Computed values

## substrate-free brookite-type TiO2 film ((111) orientation, 5 cation layers), 9.2 x 5.4 x 5.1 Å reference cell for hkl, uncovered surfaces
r²SCAN+rVV10 results
remark: not checked against measurements
longitudinal surface stress along the 7.47 Å edge of the surface cell (negative if compressive): 0.74 N/m
surface stress component perpendicular to the 7.47 Å axis (positive in tension): -0.34 N/m
absolute off-diagonal component of the surface stress tensor, with one axis along the 7.47 Å cell edge: 0.22 N/m